At the r2SCAN+rVV10 level, monoclinic Ti2TeS6 (space group No. 12) shows a mean electron mass of 0.82 electron masses.
According to r2SCAN+rVV10, Au3NbTe4 (space group P-43m) has a mean electron mass of 1.20 electron masses.
At the DFT (r2SCAN) level, orthorhombic Li2Sr4Cd3P6 (space group No. 63) shows a mean electron mass of 0.67 electron masses.
At the r2SCAN+rVV10 level, triclinic BaAg2ZrBr8 (space group No. 2) shows a mean electron mass of 2.20 electron masses.
According to r2SCAN+rVV10, monoclinic Rb2Ag2PaSe4 (space group No. 12) has a mean electron mass of 4.60 electron masses.
According to DFT (r2SCAN), orthorhombic BaCu2ZrS4 (space group No. 23) has a mean electron mass of 0.88 electron masses.
According to r2SCAN+U, monoclinic Ba2Mn(AsO4)2 (space group No. 14) has a mean electron mass of 0.46 electron masses.
According to r2SCAN+U, orthorhombic perovskite NaVF3 has a mean electron mass of 0.57 electron masses.